We ran HSE06+D3(BJ) on Sc2B (P-3m1) (on the lattice of Sc2C) (remark: without LO-TO splitting) and found that its maximum zone-center phonon frequency (no LO-TO splitting) is 581 cm^-1.

We ran DFT-PBEsol on TlCu2NbS4 (Ama2, orthorhombic) and found that its heat of formation is -0.63 eV per atom.